Simulation summary

fluorine-passivated wurtzite ZnO(10-10) with 11.9 fluorine atoms per nm², ligand transfer F* + CF3COOH → CF3COO* + HF, which hands CF3COO to a top Zn atom (originally bonded to 4 F and 1 O), simulation cell with a 1.34 nm² cross-section parallel to the surface by r2SCAN+rVV10 (remark: this method missed its lab check on barriers; a lower path may exist; the barrier may be largely the molecule's release from another site; the saddle may be that of another motion; the surface is metastable, as it has a lower form) -> energy barrier from the adsorbed state 0.63 eV, transition state energy with respect to the separated reactants -0.46 eV, reverse activation barrier relative to the adsorbed products 0.19 eV
F/NH-terminated β-Si3N4(0001) (6.0 F/nm², 6.0 NH/nm²), etch step (*N)SiF3 + HF(g) + NH3(g) → *NH + NH3(g) + SiF4(g) (HF breaking the last Si-N back bond, with NH3 as the proton's relay; once the site has reacted with 2 HF), computational cell spanning 1.50 nm² in the surface plane by r2SCAN+rVV10 (remark: this method missed its lab check on barriers) -> reaction barrier with an intermediate as the reference 1.06 eV, TS energy relative to isolated reactants -0.31 eV, Ea,rev (from adsorbed products) 1.27 eV, ΔE_overall (maximum of later-state minus earlier-state energy, incl. desorption) 1.06 eV